Computed values

Calculations on iron substituting for silicon in sinoite (disilicon dinitride oxide) (charge +1, spin 3/2, about C1 symmetry, nucleus: N with 2 Si at 1.75 to 1.76 Å and 1 Fe at 1.79 Å, 1.79 Å from the atom with the most spin) with r²SCAN on HSE06 geometries (remark: the ground state is unsure; in a test radical the isotropic part was over 25% off the all-electron value) yield an isotropic ¹⁴N hyperfine coupling a of 7.83 MHz and an axial ¹⁴N hyperfine coupling b (A∥ = a + 2b) of -2.64 MHz.